DFT results

Calculations on the interface between N-terminated rocksalt TaN(111) and fcc Cu(111) (bottom-to-top order, 9:13 surface-cell match, maximum strain 1.2%, 14° twist between close-packed rows of successive crystals) with PBEsol + Landauer transport (remark: the same calculation in r2SCAN missed its lab check on sharp joins of pure metals; an idealized interface; a form of nearly equal energy has another resistance; a layer is distorted or partly rebuilt; this functional has a lower form) yield an area-normalized resistance of 3.29 fΩ m², an average reflection probability R for electrons incident from the upper Cu side of 77.7 % and a G/A (Landauer) of 0.2480 ×10¹⁵ S/m². Calculations on the N-terminated rock-salt TaN(111) / Al-terminated θ-CuAl2(110) junction (listed from the bottom up, matched at 7:3 surface cells, strained by up to 1.6%, each crystal's close-packed rows turned from the last one's by 17°) with PBEsol+SOC + Landauer transport (remark: the same calculation in r2SCAN missed its lab check on sharp joins of pure metals; an idealized interface; a layer is distorted or partly rebuilt) yield an area-normalized resistance of 5.29 fΩ m². Calculations on the Σ5 (670)/(9-20)[001] asymmetric tilt grain boundary in fcc Al with LAK + Landauer transport (remark: the same calculation in r2SCAN missed its lab check) yield an area-normalized resistance of 0.456 fΩ m², a mean reflection coefficient for electrons arriving from the (670) grain of 36.8 %, a mean reflection coefficient for electrons arriving from the (9-20) grain of 40.4 % and a G/A (Landauer) of 0.8472 ×10¹⁵ S/m². Calculations on the Σ7 (41-50)[0001] symmetric tilt grain boundary in hcp Hf with PBEsol + Landauer transport (remark: the same calculation in r2SCAN missed its lab check; may include another fault beside the boundary; a lower structure may exist; may depend on the cell's size; the boundary is a wide layer) yield an area-normalized resistance of 2.98 fΩ m², an average probability of electron reflection of 60.9 % and a G/A (Landauer) of 0.2045 ×10¹⁵ S/m².